## non-crystalline In-Zn oxide of metal composition In:Zn = 1:5, O atom (bonded to 3 Zn; 2.83 Å from the defect) at interstitial H (charge -1; as a hydroxyl; nearest metals Zn at 2.4 Å, Zn at 2.4 Å, In at 2.6 Å, Zn at 2.7 Å and In at 2.9 Å)
LAK on r²SCAN geometries results
remark: such values missed their lab check; a learned potential made the glass; it may ionize in a larger cell; metals trap two of the electrons, and in HSE06 such forms are almost never as stable as charge +1
¹⁷O quadrupolar coupling constant C_Q: 3.89 MHz

## clean Co(0001), surface Co atom (bonded to 9 Co, and to O of the adsorbate; 0.1 Å above the adsorbate-free surface's top heavy atom; one of 2 alike) beside the adsorbed product of the step H2O → OH* + H* (H2O dissociates at a bond to H), coverage 1.19 × 10¹⁴ cm⁻²
r²SCAN+rVV10 results
remark: the product may have lower forms
minimum Co–Co bond length: 2.41 Å
length of the longest cobalt–cobalt bond: 2.58 Å
surface–adsorbate Co–O bond length: 1.98 Å